matlockite-type SrFCl (space group P4/nmm), (100) surface, 8.3 Å film
functional: r²SCAN+D3(BJ)-ATM+SOC
conduction band minimum below the vacuum level: 1.02 eV